Calculated properties

compound & symmetry & theory & remark & effective mass of electrons [mₑ] \\
\hline
CsZnP & P6$_3$/mmc, #194 & PBEsol & - & 0.33 \\
LuScTi2O7 & C2 & TASK & doubtful & 4.02 \\
BaSiTe$_3$ & P$\bar{1}$, #2 & r²SCAN & - & 0.81 \\
AgRhS$_2$ & R$\bar{3}$m, #166 & SCAN & - & 0.31 \\
Ba$_3$SrHf$_2$Se$_4$S$_4$ & P1, #1 & PBEsol & doubtful & 1.39 \\
Y$_2$H$_2$ClI$_3$ & P3m1, #156 & rVV10 & - & 0.97 \\
Ag2ScBO4 & I-4 & HSE06 & - & 0.47 \\
Cd$_4$Zn$_4$S$_5$Se$_3$ & R3m, #160 & r²SCAN & - & 0.15 \\
CuAl2PS2 & I-4m2 & r²SCAN & - & 0.41 \\
AuCuGa2O4 & P-6m2 & TASK & - & 0.49 \\
SrMgAsBr & P4/nmm, #129 & LDA & - & 0.17 \\
Pb3Zn2SeSTe3 & Cm & PBEsol & - & 0.21 \\